compound	system	method	remark	shortest interfacial N-Zr bond, adsorbate N to substrate Zr [angstrom]	largest C-N bond length change, adsorbed minus free molecule [angstrom]	largest C-H bond length change, adsorbed minus free molecule [angstrom]
HNMe2 adsorbed on fluorinated monoclinic ZrO2(-111), with 18.0 F per nm²	molecular adsorption, coverage 0.75 nm⁻²	r²SCAN+rVV10	the surface is metastable, as it has a lower form; a bond of the surface opens	2.50	0.032	-0.010